DFT results

## OH-terminated a-SiO2, 4.1 OH/nm², etch step (*O)Si(OH)3 + H2O(g) → *OH + Si(OH)4(g) (H2O breaking the last Si-O back bond, with a neighbouring group of the surface as the proton's relay; once the site has reacted with 1 H2O), at a site where one Si atom starts bonded to O at 1.61, O at 1.62, O at 1.63, O at 1.64 Å, 1.45 nm² cell
transition-state theory on rev-vdW-DF2//r2SCAN+rVV10 results
remark: r2SCAN+rVV10 missed its lab check on barriers; a higher saddle may lie on the way; one patch of a glass that a learned potential made; one site of one small amorphous model; the products lie above the transition state; the surface is metastable, as it has a lower form
log10 of the first-order rate constant in s⁻¹ for reaction of the adsorbed reactant at 25 °C: -8.4
log10 of the first-order rate constant in s⁻¹ for reaction of the adsorbed reactant at 250 °C: 0.3
log10 of the first-order rate constant in s⁻¹ for reaction of the adsorbed reactant at 600 °C: 4.9